Computed values

We ran HSE on an O vacancy holding one H (charge 0; as H on metal; the missing O was bonded to 2 In and 1 Ga; nearest metals Ga at 1.6 Å, In at 2.3 Å, In at 3.2 Å, Ga at 3.3 Å and In at 3.6 Å) in amorphous InGaZnO4 of low density (4.75 g/cm³) (remark: not checked against measurements; a learned potential made the glass) and found that its relative energy referenced to the average of the two adjacent charge states (if positive, not stable at any Fermi level) is 0.42 eV.